{"compound": "monoclinic ZrO2", "space_group": "P21/c", "system": "Sc on Zr's site", "method": "HSE", "remark": "this charge state isn't settled", "minimum Sc–O interatomic distance in charge state +3 [Å]": 2.04, "off-center displacement of Sc (charge state +3) [Å]": 0.33, "minimum Sc–O interatomic distance in charge state +2 [Å]": 2.04, "off-center displacement of Sc (charge state +2) [Å]": 0.35, "minimum Sc–O interatomic distance in charge state +1 [Å]": 2.07, "off-center displacement of Sc (charge state +1) [Å]": 0.21}
{"compound": "monoclinic gallium oxide", "system": "scandium on the gallium site, 4i site, CN = 6 (O), mean d = 2.00 Å", "method": "DD-RSH-CAM", "remark": "this charge state isn't settled", "minimum Sc–O interatomic distance in charge state +2 [Å]": 1.99, "off-center displacement of Sc (charge state +2) [Å]": 0.28, "minimum Sc–O interatomic distance in charge state +1 [Å]": 2.02, "off-center displacement of Sc (charge state +1) [Å]": 0.05, "minimum Sc–O interatomic distance in charge state 0 [Å]": 2.02, "off-center displacement of Sc (charge state 0) [Å]": 0.04}
{"compound": "rhombohedral indium gallium zinc oxide", "space_group": "R3m, no. 160", "system": "scandium on the indium site", "method": "r²SCAN", "minimum Sc–O interatomic distance in charge state 0 [Å]": 2.14, "off-center displacement of Sc (charge state 0) [Å]": 0.01}